Q: What does HSE06 give for the Tc_In defect in bixbyite indium oxide (Ia-3) (6-fold O-coordinated In site, mean distance 2.18 Å, total magnetic moment 2 μB for q = +2 and 3 μB for q = +1, metastable configuration for q = +2) (remark: the host also self-traps holes; from an extrapolated curve; such barriers missed their lab check, and real ones can be far lower)?
A: The classical thermal barrier for hole capture from the 1D configuration-coordinate model, starting charge state +1 is 0.00 eV.

Task: estimate the HISS result for a nearest-neighbor P_Si–Mg_Si pair in low quartz (silica) (net magnetization 1 μB (q = -2), 0 μB (q = -3)) (remark: one charge is never the lowest (negative U); the pair isn't bound at some charges; an unsure charge correction; one vibration describes it poorly; such barriers missed their lab check, and real ones can be far lower).
Answer: classical barrier for electron capture at charge state -2 (configuration-coordinate diagram) 0.50 eV, electron capture barrier from Marcus theory (initial charge state -2) 0.20 eV and Marcus hole-capture barrier, q = -3 1.57 eV

Q: What does HISS give for a nearest-neighbor C_i–Au_Si pair in silicon-I (net magnetization 2 μB (q = +1), 1 μB (q = 0)) (remark: the same atoms are lower as another defect; the spin is unsure; from an extrapolated curve; such barriers missed their lab check, and real ones can be far lower)?
A: The classical thermal barrier for hole capture from the 1D configuration-coordinate model, starting charge state 0 is 0.03 eV.

Task: estimate the HSE06 result for the Co_Ti defect in anatase titanium dioxide (total magnetic moment 3 μB for q = 0 and 4 μB for q = -1, metastable configuration at q = 0) (remark: the same atoms are lower as another defect; a lower electronic state was found; the host also self-traps holes; such barriers missed their lab check, and real ones can be far lower).
Answer: classical thermal barrier for hole capture from the 1D configuration-coordinate model, starting charge state -1 0.00 eV and Marcus hole-capture barrier, q = -1 0.00 eV